Relaxed structures from a DFT study of Si on P's site at the In core of the perfect 60° dislocation in InP (F-43m)

They can include metastable forms and reference structures, such as a clean host or a free molecule. Learned potentials proposed many of the starting structures, and made any amorphous part.

The defect in the dipole's cell (In288P287Si, charge -1), relaxed in r2SCAN:
576
Lattice="19.6787 -20.5315 -0.9592 23.5939 20.5315 0.4259 0 0 16.707" pbc="T T T"
P 23.934 -3.849 -0.062
In 19.054 -2.972 -0.067
In 26.346 -2.992 -0.055
P 16.713 -3.88 0.04
P 21.713 -7.257 0.124
P 29.088 -7.192 0.136
In 24.119 -6.409 0.091
P 31.573 -3.568 0.093
P 21.514 -17.536 0.212
In 23.972 -16.661 0.205
P 24.136 -14.093 0.224
In 26.582 -13.26 0.228
P 26.636 -10.673 0.191
In 21.779 -9.816 0.201
In 29.071 -9.807 0.215
In 16.911 -6.416 0.208
In 31.515 -6.226 0.192
P 11.42 -0.63 0.24
In 16.808 -16.678 0.273
P 16.951 -14.124 0.34
In 19.346 -13.24 0.264
P 19.381 -10.684 0.263
In 14.63 -9.845 0.4
P 14.556 -7.317 0.411
In 34.2 -2.89 0.411
P 12.253 -10.71 0.538
In 12.062 -3.082 0.456
In 9.826 -6.615 0.645
P 42.135 -0.466 0.587
In 37.466 0.447 0.619
P 34.996 -0.411 0.697
P 7.412 -7.33 0.769
P 9.803 -4.127 0.804
P 38.001 2.966 0.772
In 5.352 -2.937 0.934
In 33.452 4.067 0.943
In 35.861 7.306 0.892
P 33.445 6.572 1.004
P 6.036 -0.45 1.143
In 1.314 0.462 1.108
P 31.096 3.18 1.066
In 31.018 10.685 1.109
In 8.569 0.383 1.165
P 9.212 2.897 1.194
In 28.661 7.352 1.177
P 28.623 9.876 1.209
In 11.796 3.607 1.276
P 11.773 6.254 1.254
P 26.313 6.423 1.304
In 14.191 7.21 1.318
P 14.203 9.827 1.256
P 21.487 9.812 1.341
In 16.644 10.67 1.324
In 23.885 10.687 1.308
P 23.947 13.247 1.347
P 16.722 13.258 1.327
In 26.341 14.145 1.3
P 16.858 2.957 1.441
In 26.448 3.88 1.355
P 19.117 6.392 1.38
In 21.524 7.251 1.368
In 19.172 14.094 1.368
P 19.396 16.66 1.437
P 26.541 16.697 1.397
In 21.858 17.542 1.441
P 14.923 -0.555 1.465
P 24.109 2.957 1.466
In 19.267 3.829 1.469
In 17.264 0.407 1.628
P 22.162 -0.464 1.72
P 29.321 -0.422 1.713
In 24.526 0.427 1.709
P 20.283 -3.849 2.041
In 22.665 -2.988 2.001
In 31.423 0.855 2.02
P 27.681 -3.808 2.068
In 15.502 -3.002 2.11
In 30.12 -2.896 2.121
P 25.374 -7.246 2.191
In 20.49 -6.399 2.207
In 27.798 -6.385 2.208
In 20.355 -16.661 2.306
P 20.523 -14.102 2.347
In 22.94 -13.234 2.313
P 22.99 -10.668 2.29
P 30.268 -10.727 2.314
In 25.412 -9.82 2.273
P 18.112 -7.275 2.297
P 32.726 -7.162 2.303
P 17.935 -17.568 2.351
In 15.808 -13.232 2.439
In 18.193 -9.821 2.355
P 15.812 -10.695 2.477
In 13.365 -6.477 2.513
In 35.201 -6.39 2.453
P 13.224 -3.957 2.523
P 35.387 -3.807 2.505
In 11.056 -9.907 2.64
In 37.904 -2.984 2.566
P 11.019 -7.4 2.714
P 38.558 -0.475 2.698
In 41.013 0.433 2.68
In 34.046 0.684 2.829
In 6.282 -6.443 2.877
In 8.773 -3.175 2.922
In 36.951 3.926 2.875
P 6.372 -3.908 3.004
P 34.559 3.166 3.01
P 37.015 6.452 2.967
In 32.261 7.376 3.108
P 2.442 -0.431 3.193
In 4.912 0.46 3.227
In 29.918 4.046 3.167
P 32.229 9.887 3.177
P 9.524 -0.733 3.285
P 5.476 2.991 3.251
In 7.987 3.794 3.277
P 8.102 6.38 3.281
P 29.873 6.554 3.251
In 10.568 7.183 3.329
In 12.995 10.743 3.326
In 27.444 10.722 3.311
In 13.556 0.259 3.427
P 13.138 2.841 3.386
P 27.648 3.009 3.449
P 15.453 6.371 3.424
In 25.113 7.281 3.398
P 17.857 9.814 3.417
P 25.069 9.831 3.393
In 20.285 10.663 3.426
P 27.48 13.262 3.376
In 22.777 14.105 3.448
In 15.556 3.785 3.498
In 22.898 3.843 3.542
P 22.736 6.395 3.462
In 17.88 7.237 3.464
P 20.357 13.234 3.452
P 23.005 16.666 3.522
In 25.426 17.584 3.498
P 20.517 2.968 3.578
P 18.543 -0.457 3.76
P 25.763 -0.479 3.828
In 20.916 0.427 3.773
In 28.076 0.499 3.763
P 23.934 -3.85 4.115
In 19.053 -2.972 4.109
In 26.346 -2.994 4.12
P 16.713 -3.88 4.217
P 21.713 -7.257 4.301
P 29.091 -7.193 4.314
In 24.118 -6.409 4.268
P 31.575 -3.57 4.271
P 21.514 -17.534 4.388
In 16.809 -16.68 4.449
In 23.972 -16.66 4.381
P 24.137 -14.092 4.401
In 26.584 -13.26 4.405
In 19.346 -13.241 4.441
P 19.381 -10.685 4.439
P 26.641 -10.672 4.368
In 21.779 -9.817 4.378
In 29.077 -9.807 4.393
In 16.91 -6.417 4.385
In 31.519 -6.228 4.371
P 11.42 -0.629 4.417
P 16.951 -14.125 4.517
In 14.627 -9.845 4.577
P 14.554 -7.316 4.588
In 12.063 -3.081 4.633
In 34.204 -2.894 4.589
P 12.249 -10.709 4.714
In 9.829 -6.614 4.82
P 42.135 -0.464 4.762
In 37.469 0.439 4.797
P 7.416 -7.33 4.944
P 34.997 -0.413 4.875
P 38.002 2.96 4.949
P 9.805 -4.127 4.981
In 5.352 -2.936 5.112
In 33.45 4.069 5.121
In 35.859 7.308 5.07
P 31.093 3.184 5.245
P 33.443 6.574 5.182
P 6.036 -0.449 5.32
In 8.568 0.383 5.342
In 1.314 0.464 5.284
In 31.027 10.685 5.281
P 9.21 2.897 5.37
P 11.771 6.252 5.43
In 28.659 7.351 5.353
P 14.191 9.824 5.425
P 28.637 9.875 5.377
In 11.794 3.606 5.452
In 26.445 3.881 5.531
P 26.312 6.423 5.483
In 14.188 7.208 5.497
P 21.475 9.818 5.502
In 16.629 10.667 5.498
In 23.878 10.68 5.498
P 23.947 13.244 5.529
P 16.721 13.257 5.5
In 19.169 14.104 5.543
In 26.338 14.144 5.481
P 14.922 -0.556 5.641
P 24.113 2.943 5.634
P 16.858 2.956 5.618
P 19.118 6.393 5.562
In 21.527 7.26 5.557
P 19.394 16.67 5.606
P 26.541 16.697 5.575
In 21.857 17.544 5.619
In 19.267 3.831 5.65
In 17.263 0.407 5.805
P 22.162 -0.468 5.896
P 29.32 -0.421 5.891
In 24.528 0.418 5.881
P 20.282 -3.852 6.218
P 27.681 -3.807 6.245
In 22.664 -2.991 6.177
In 31.421 0.859 6.196
In 15.502 -3.003 6.287
In 30.121 -2.895 6.297
In 25.413 -9.82 6.449
P 25.375 -7.246 6.368
In 20.489 -6.401 6.383
In 27.799 -6.384 6.385
P 17.936 -17.57 6.528
In 20.355 -16.661 6.483
P 20.524 -14.102 6.524
In 22.941 -13.234 6.49
P 22.991 -10.668 6.467
P 30.274 -10.727 6.494
In 18.192 -9.822 6.532
P 18.111 -7.277 6.473
P 32.731 -7.164 6.481
In 15.807 -13.234 6.616
In 35.208 -6.396 6.633
P 15.81 -10.696 6.653
In 13.364 -6.477 6.69
P 13.223 -3.958 6.7
P 35.391 -3.812 6.683
In 37.911 -2.994 6.748
In 11.053 -9.906 6.819
P 11.018 -7.399 6.891
P 38.562 -0.483 6.878
In 41.015 0.431 6.858
In 34.045 0.684 7.005
In 6.286 -6.441 7.051
In 8.775 -3.174 7.097
In 36.951 3.924 7.05
P 37.015 6.451 7.142
P 6.375 -3.905 7.18
P 34.559 3.166 7.187
In 29.913 4.05 7.346
In 32.258 7.378 7.286
P 2.442 -0.428 7.369
In 4.911 0.462 7.403
P 5.476 2.993 7.427
P 29.869 6.557 7.43
P 32.225 9.889 7.357
P 9.524 -0.732 7.463
In 7.987 3.795 7.454
P 8.103 6.38 7.458
In 10.569 7.184 7.507
In 13.005 10.74 7.508
In 27.457 10.723 7.477
In 13.554 0.257 7.603
P 13.135 2.839 7.562
P 27.644 3.011 7.627
P 15.452 6.369 7.599
P 22.737 6.367 7.635
In 17.88 7.242 7.647
In 25.099 7.29 7.573
P 17.843 9.816 7.573
P 25.094 9.838 7.567
In 20.288 10.651 7.627
P 20.351 13.239 7.611
P 27.487 13.264 7.553
In 22.771 14.101 7.632
In 15.553 3.783 7.675
In 22.901 3.831 7.708
P 23.006 16.667 7.697
In 25.424 17.587 7.674
P 20.516 2.96 7.754
P 18.541 -0.462 7.936
In 20.913 0.423 7.949
In 28.074 0.502 7.94
P 25.76 -0.476 8.008
P 23.934 -3.85 8.291
In 19.052 -2.976 8.286
In 26.345 -2.991 8.297
In 24.118 -6.409 8.444
P 16.712 -3.883 8.393
P 31.576 -3.57 8.447
P 26.641 -10.672 8.545
P 21.713 -7.258 8.478
P 29.091 -7.192 8.49
In 31.52 -6.228 8.546
P 21.515 -17.534 8.566
In 16.809 -16.68 8.626
In 23.973 -16.66 8.558
P 24.137 -14.092 8.578
In 26.584 -13.26 8.582
In 19.346 -13.241 8.618
P 19.38 -10.685 8.616
In 21.779 -9.817 8.554
In 29.078 -9.807 8.569
In 16.909 -6.419 8.562
P 11.42 -0.63 8.595
P 16.951 -14.126 8.693
In 14.626 -9.846 8.753
P 14.553 -7.318 8.765
In 12.063 -3.082 8.81
In 34.206 -2.894 8.764
P 12.248 -10.71 8.891
P 42.136 -0.466 8.94
In 9.827 -6.615 8.998
In 37.47 0.439 8.973
P 7.414 -7.33 9.122
P 34.998 -0.413 9.05
P 38.002 2.96 9.125
P 9.804 -4.127 9.158
In 35.859 7.306 9.246
In 5.359 -2.927 9.287
In 33.449 4.069 9.296
P 31.093 3.184 9.421
P 33.443 6.574 9.358
P 6.039 -0.442 9.497
In 8.57 0.386 9.519
In 1.315 0.463 9.462
P 9.211 2.899 9.547
In 28.652 7.356 9.531
In 31.019 10.685 9.463
In 11.795 3.606 9.629
P 11.772 6.253 9.607
P 14.207 9.825 9.61
P 28.627 9.879 9.562
In 26.44 3.885 9.709
P 19.113 6.364 9.733
P 26.306 6.427 9.658
In 14.191 7.208 9.672
In 21.521 7.272 9.722
Si 21.486 9.811 9.694
In 16.657 10.659 9.678
In 23.861 10.691 9.66
P 16.73 13.251 9.681
P 23.976 13.261 9.701
In 19.186 14.08 9.721
In 26.35 14.164 9.653
P 14.916 -0.565 9.817
P 16.846 2.94 9.794
P 24.106 2.951 9.819
In 19.253 3.816 9.822
P 19.4 16.654 9.79
P 26.552 16.713 9.751
In 21.859 17.542 9.794
In 17.256 0.395 9.982
P 22.161 -0.467 10.073
P 29.319 -0.421 10.067
In 24.525 0.426 10.061
P 20.282 -3.852 10.395
P 27.68 -3.806 10.422
In 22.663 -2.989 10.354
In 31.421 0.858 10.371
P 25.375 -7.246 10.544
In 15.5 -3.009 10.464
In 30.121 -2.895 10.473
P 22.991 -10.668 10.644
In 25.413 -9.82 10.626
In 20.489 -6.401 10.56
In 27.798 -6.384 10.561
P 17.936 -17.57 10.705
In 20.355 -16.661 10.66
P 20.524 -14.102 10.7
In 22.941 -13.234 10.667
P 30.274 -10.726 10.67
In 18.192 -9.823 10.708
P 18.111 -7.277 10.65
P 32.731 -7.164 10.658
In 15.807 -13.234 10.792
P 15.81 -10.696 10.83
In 35.209 -6.396 10.804
In 13.363 -6.48 10.867
P 13.221 -3.961 10.877
P 35.391 -3.812 10.86
In 37.912 -2.994 10.921
In 11.053 -9.907 10.996
In 41.014 0.431 11.035
P 11.017 -7.401 11.068
P 38.561 -0.482 11.054
In 6.286 -6.441 11.23
In 34.045 0.684 11.179
In 36.951 3.924 11.226
In 8.775 -3.174 11.276
P 37.015 6.451 11.319
P 6.375 -3.905 11.356
P 34.559 3.166 11.362
P 2.442 -0.428 11.548
In 29.913 4.049 11.521
In 32.257 7.377 11.462
P 32.225 9.888 11.535
P 9.525 -0.732 11.639
In 4.911 0.462 11.581
P 5.476 2.993 11.605
In 7.987 3.795 11.631
P 8.103 6.38 11.635
P 29.868 6.557 11.604
P 13.136 2.839 11.74
In 10.569 7.184 11.683
In 25.098 7.291 11.749
P 25.093 9.838 11.742
In 13.004 10.74 11.682
In 27.456 10.724 11.672
P 27.487 13.265 11.727
In 13.555 0.257 11.78
P 27.644 3.011 11.802
In 15.553 3.784 11.849
P 15.452 6.369 11.777
P 22.736 6.367 11.813
In 17.881 7.243 11.801
P 17.846 9.817 11.792
In 20.292 10.657 11.764
P 20.351 13.242 11.827
In 22.772 14.103 11.786
In 25.425 17.587 11.85
P 20.517 2.96 11.929
In 22.901 3.832 11.905
P 23.007 16.668 11.876
P 18.541 -0.462 12.113
In 20.913 0.424 12.126
In 28.074 0.501 12.116
P 25.759 -0.476 12.185
P 23.934 -3.849 12.468
In 19.052 -2.975 12.463
In 26.345 -2.991 12.473
In 24.118 -6.409 12.621
P 16.712 -3.883 12.571
P 31.575 -3.569 12.623
P 21.514 -17.534 12.744
In 23.972 -16.66 12.736
P 26.641 -10.672 12.721
In 21.779 -9.817 12.73
In 29.077 -9.806 12.745
P 21.713 -7.257 12.654
P 29.09 -7.192 12.667
In 16.909 -6.419 12.739
In 31.519 -6.227 12.721
In 16.809 -16.68 12.802
P 24.137 -14.092 12.755
In 26.583 -13.259 12.759
In 19.346 -13.241 12.794
P 19.38 -10.685 12.792
P 11.42 -0.63 12.772
P 16.951 -14.125 12.87
In 14.627 -9.846 12.93
P 14.554 -7.318 12.942
In 34.204 -2.893 12.939
In 12.063 -3.082 12.988
P 12.249 -10.709 13.068
P 42.135 -0.464 13.119
In 37.469 0.439 13.148
In 9.829 -6.614 13.176
P 34.996 -0.412 13.227
P 7.416 -7.33 13.3
P 9.805 -4.127 13.336
P 38.002 2.96 13.301
In 35.859 7.307 13.422
In 5.352 -2.936 13.463
In 33.45 4.069 13.472
P 33.443 6.574 13.534
In 1.314 0.464 13.639
P 31.093 3.184 13.597
In 31.027 10.686 13.643
P 6.035 -0.449 13.674
In 8.567 0.383 13.695
P 9.21 2.897 13.724
In 28.658 7.353 13.708
P 28.637 9.876 13.746
In 11.794 3.605 13.806
P 11.771 6.252 13.785
P 26.312 6.424 13.831
In 14.189 7.208 13.847
P 14.191 9.824 13.793
In 23.878 10.681 13.825
In 26.339 14.144 13.825
In 26.446 3.882 13.886
P 19.118 6.393 13.906
In 21.527 7.26 13.886
P 21.475 9.819 13.887
In 16.631 10.668 13.857
P 23.947 13.244 13.872
P 16.721 13.257 13.862
In 19.169 14.105 13.901
P 26.542 16.697 13.926
P 14.922 -0.556 13.995
P 24.113 2.946 14.004
P 16.859 2.956 13.97
In 19.267 3.831 13.995
P 19.395 16.67 13.975
In 21.858 17.545 13.97
P 29.319 -0.42 14.243
In 17.263 0.407 14.158
In 24.528 0.421 14.243
P 22.162 -0.467 14.25
In 22.664 -2.99 14.531
In 31.42 0.859 14.547
P 20.282 -3.851 14.572
P 27.679 -3.806 14.598
In 15.503 -3.002 14.64
In 30.12 -2.895 14.649
P 25.374 -7.245 14.721
In 20.489 -6.401 14.737
In 27.797 -6.383 14.737
In 20.355 -16.661 14.837
In 22.94 -13.234 14.844
P 22.99 -10.668 14.82
P 30.268 -10.727 14.849
In 25.411 -9.82 14.802
P 18.112 -7.276 14.827
P 32.725 -7.162 14.836
P 17.935 -17.568 14.883
P 20.523 -14.102 14.878
In 18.192 -9.822 14.885
In 15.808 -13.233 14.968
P 15.811 -10.695 15.006
In 13.365 -6.477 15.044
In 35.2 -6.389 14.984
P 35.387 -3.807 15.038
P 13.224 -3.958 15.054
In 37.904 -2.984 15.104
In 11.057 -9.906 15.174
P 11.019 -7.4 15.246
P 38.558 -0.476 15.233
In 41.013 0.433 15.212
In 6.283 -6.443 15.406
In 34.044 0.685 15.357
In 36.951 3.926 15.401
P 6.372 -3.908 15.533
In 8.773 -3.175 15.452
P 34.559 3.166 15.538
P 37.015 6.452 15.495
In 32.261 7.376 15.639
P 2.442 -0.431 15.724
In 29.917 4.048 15.699
P 32.229 9.888 15.715
P 9.524 -0.732 15.815
In 4.911 0.46 15.757
P 5.476 2.991 15.782
In 7.987 3.794 15.808
P 8.102 6.38 15.812
P 29.872 6.555 15.782
In 27.445 10.722 15.839
P 13.138 2.841 15.916
In 10.568 7.183 15.86
In 25.113 7.282 15.925
P 17.858 9.813 15.95
P 25.068 9.831 15.917
In 12.995 10.743 15.863
P 27.48 13.262 15.904
In 13.556 0.259 15.957
P 27.648 3.01 15.98
In 15.556 3.785 16.026
P 15.453 6.371 15.953
P 22.735 6.395 15.987
In 17.88 7.237 15.985
In 20.286 10.664 15.965
P 20.357 13.234 15.985
In 22.777 14.105 15.969
In 25.426 17.584 16.026
P 20.517 2.968 16.106
In 22.898 3.844 16.072
P 23.005 16.666 16.051
P 18.543 -0.457 16.29
In 20.916 0.428 16.302
In 28.077 0.5 16.294
P 25.762 -0.477 16.365
